Computed values

Bi$_3$SbTeSe$_5$, sheet by DFT (LDA) → computed energy gap 0.69 eV